Calculated properties

Calculations on interstitial O near the orthorhombic Hf0.5Zr0.5O2(100)/amorphous Al2O3 interface (0.6 Å into the orthorhombic Hf0.5Zr0.5O2 from interface 1, bonded to 1 Al + 1 Hf + 1 O + 1 Zr at charge +2, bonded to 1 Al + 1 Hf + 1 Zr at charge -2) with HSE06 (remark: one site in one model; a metastable level; the defect moves or rebonds away from this site; this method missed its lab check) yield a transition level above valence band of orthorhombic Hf0.5Zr0.5O2 (+2/+1) of 1.57 eV, a transition level below conduction band of orthorhombic Hf0.5Zr0.5O2 (+2/+1) of 3.99 eV, a transition level above valence band of amorphous Al2O3 (+2/+1) of 1.25 eV, a transition level below conduction band of amorphous Al2O3 (+2/+1) of 4.19 eV, a transition level above valence band of orthorhombic Hf0.5Zr0.5O2 (0/-1) of 2.85 eV and a transition level below conduction band of orthorhombic Hf0.5Zr0.5O2 (0/-1) of 2.72 eV.